Calculated properties

- L12 AuCu3 (Pm-3m): PBEsol density of electronic states g(E) within roughly 0.4 eV on either side of the Fermi level 0.284 states/eV per atom
- ordered Nb2Te2.5S0.5 (Cm, No. 8): r²SCAN density of electronic states g(E) within roughly 0.4 eV on either side of the Fermi level 0.462 states/eV per atom
- ordered MoCoGe0.25Si0.75 (C2, No. 5), silicon-site gallium (Ga_Si) (site 1 of 2), substituted fraction x = 1/9: HSE06 density of electronic states g(E) within roughly 0.4 eV on either side of the Fermi level 0.388 states/eV per atom
- WSi2C3 (P3m1, No. 156): TM density of electronic states g(E) within roughly 0.4 eV on either side of the Fermi level 0.312 states/eV per atom
- RhPt2 (I4/mmm, No. 139), neutral interstitial hydrogen (H_i), 27-atom supercell: r²SCAN density of electronic states g(E) within roughly 0.4 eV on either side of the Fermi level 1.490 states/eV per atom
- Hf5NbN6 (P-6m2, No. 187): PBEsol density of electronic states g(E) within roughly 0.4 eV on either side of the Fermi level 0.265 states/eV per atom
- Ca2Pt3NiSi4 (P-4m2, No. 115), neutral vacant platinum site (Va_Pt) (4-fold site), 30-atom supercell: HSE06 density of electronic states g(E) within roughly 0.4 eV on either side of the Fermi level 0.363 states/eV per atom
- AuIn2 (Fm-3m, No. 225), indium-site titanium (Ti_In), 6.25% Ti doping: r²SCAN density of electronic states g(E) within roughly 0.4 eV on either side of the Fermi level 0.388 states/eV per atom
- WTi2SiC4 (Pm), neutral Si interstitial, 32-atom cell: SOGGA density of electronic states g(E) within roughly 0.4 eV on either side of the Fermi level 0.378 states/eV per atom
- IrCo10Ni3 (P3m1, No. 156), nickel-site manganese (Mn_Ni) (site 2 of 3), 11.1% Mn doping: r²SCAN density of electronic states g(E) within roughly 0.4 eV on either side of the Fermi level 0.818 states/eV per atom, spin polarization near EF -58.34 %, M_tot per cell 64.11 μB, largest atomic spin magnetic moment 3.534 μB
- Zr2Pd9Ge (P4/mmm, No. 123), neutral zirconium antisite on the palladium site (Zr_Pd) (site 4 of 4), 24-atom supercell: rev-vdW-DF2 density of electronic states g(E) within roughly 0.4 eV on either side of the Fermi level 0.365 states/eV per atom
- Cr3Si-type Ta3Pt, platinum-site palladium (Pd_Pt), substituted fraction x = 1/8: PBEsol density of electronic states g(E) within roughly 0.4 eV on either side of the Fermi level 0.994 states/eV per atom
- Ti3S5Te (P3m1, No. 156), tellurium-site antimony (Sb_Te), substituted fraction x = 1/4: GFN1-xTB (tight binding) (remark: doubtful: it relaxed to a cell whose proportions differ from the given one's by over 8%) density of electronic states g(E) within roughly 0.4 eV on either side of the Fermi level 1.272 states/eV per atom
- Ba3Pd7In2 (C2/m), Tl substituting for In, 1 in 6: AM05 density of electronic states g(E) within roughly 0.4 eV on either side of the Fermi level 0.425 states/eV per atom
- A15 Nb3Al: optB88-vdW density of electronic states g(E) within roughly 0.4 eV on either side of the Fermi level 1.272 states/eV per atom
- BaPtAl6 (P4/mmm), neutral Pt interstitial, 32-atom cell: rSCAN density of electronic states g(E) within roughly 0.4 eV on either side of the Fermi level 0.281 states/eV per atom
- Ra2HgAs2 (P4/mbm, No. 127): HSE06 density of electronic states g(E) within roughly 0.4 eV on either side of the Fermi level 0.296 states/eV per atom
- Ca3Pt8In (Cm, No. 8): HSE06 density of electronic states g(E) within roughly 0.4 eV on either side of the Fermi level 0.368 states/eV per atom
- Ca2YCu2 (P4/mbm, No. 127), copper-site manganese (Mn_Cu), substituted fraction x = 1/12: vdW-DF-C09 density of electronic states g(E) within roughly 0.4 eV on either side of the Fermi level 0.843 states/eV per atom, spin polarization near EF -8.52 %, largest atomic spin magnetic moment 3.821 μB
- L12 TiPd3: HSE06 (remark: doubtful: the average over energy may be far from the value at the Fermi level itself, and can even change the other way) density of electronic states g(E) within roughly 0.4 eV on either side of the Fermi level 0.547 states/eV per atom
- La2Pt4Al3Si (P-4m2, No. 115), platinum-site nickel (Ni_Pt) (site 1 of 3), substituted fraction x = 1/16: HSEsol density of electronic states g(E) within roughly 0.4 eV on either side of the Fermi level 0.481 states/eV per atom
- LaIrAl2 (R3m), Ni substituting for Ir, 1 in 16: HSE06 density of electronic states g(E) within roughly 0.4 eV on either side of the Fermi level 0.557 states/eV per atom
- Pd3Cu3Ga2 (Pmmm, No. 47), neutral palladium antisite on the gallium site (Pd_Ga), 32-atom supercell: r²SCAN density of electronic states g(E) within roughly 0.4 eV on either side of the Fermi level 0.266 states/eV per atom
- YSc2Zn (P4mm), neutral H interstitial, 32-atom cell: BEEF-vdW density of electronic states g(E) within roughly 0.4 eV on either side of the Fermi level 1.336 states/eV per atom